Calculated properties

Q: What does PET-OMat-S (machine-learned potential) give for Ga replacing B in Al3As5B2 (space group #119) (1 of 10 replaced)?
A: The substitution energy is -1.44 eV.

Task: estimate the TM result for F replacing N (site 2 of 6) in HfN6Ti4Zr (space group #156) (1 of 24 replaced) (remark: doubtful: it includes the strain energy of another functional's geometry).
Answer: substitution energy 0.45 eV

Q: What does r2SCAN+SOC give for Te replacing S (next to 2 Sn and 1 Ta) in S4Se4Sn3Ta (space group #10) (1 of 8 replaced) (remark: doubtful: it includes the strain energy of another functional's geometry)?
A: The substitution energy is 0.87 eV.

Q: What does optB88-vdW give for Al replacing Ni in Cr2NiO4 (space group #141) (1 of 4 replaced) (remark: doubtful: it includes the strain energy of another functional's geometry)?
A: The substitution energy is -5.70 eV.

Task: estimate the HSE result for Ti replacing vanadium in SiV6W (space group #200) (1 of 24 replaced).
Answer: substitution energy 0.31 eV

Q: What does GGA-PBEsol give for Rh substituting for Ge in GeS2 (space group I-42d) (1 in 10)?
A: The substitution energy is 2.02 eV.

Q: What does MACE-MPA-0 (machine-learned potential) give for Nb substituting for Zr in Zr2CoZn (space group P4/mmm) (1 in 16)?
A: The substitution energy is 0.30 eV.

Q: What does HSE give for Si replacing C (site 3 of 3) in C6Nb5Ta (space group #164) (1 of 24 replaced) (remark: doubtful: it includes the strain energy of another functional's geometry)?
A: The substitution energy is 3.28 eV.

Task: estimate the HSE result for S replacing Se in famatinite-type AsCu3Se4 (1 of 16 replaced).
Answer: substitution energy -0.08 eV

Task: estimate the GGA-PBEsol result for Cd replacing Ag in AgLaY4 (space group #123) (1 of 4 replaced).
Answer: substitution energy -0.08 eV

Task: estimate the r2SCAN+D3(BJ) result for As replacing Se in Se2Te4Zr3 (space group #164) (1 of 8 replaced).
Answer: substitution energy 1.80 eV

Task: estimate the PET-OMat-S (machine-learned potential) result for Pt replacing Mg in ilmenite-type MgO3Si (1 of 8 replaced).
Answer: substitution energy 7.96 eV

Q: What does SevenNet-0 (machine-learned potential) give for N replacing C (next to 3 Hf and 3 V) in C3Hf2V (space group #164) (1 of 12 replaced)?
A: The substitution energy is -1.85 eV.

Q: What does GAM give for Tc replacing Mn in a sheet of Mn2NiO8 (1 of 6 replaced) (remark: doubtful: it includes the strain energy of another functional's geometry)?
A: The substitution energy is -2.54 eV.

Task: estimate the r²SCAN result for As substituting for Ge (site 1 of 5) in Sn5Ge5Si2 (space group P3m1) (1 in 15) (remark: doubtful).
Answer: substitution energy 0.20 eV

Q: What does BEEF-vdW give for Ta replacing Fe in FeSi2 (space group #123) (1 of 8 replaced)?
A: The substitution energy is 2.44 eV.